Mo3NbSe8 (space group Pmm2, orthorhombic) | r2SCAN+D3(BJ) | density of states within about 0.4 eV of the Fermi level: 0.257 states/eV per atom
ZnCdO2 (space group Cmmm, orthorhombic), in the unit cell of MgZnO2 | HSE | calculated band gap: 1.61 eV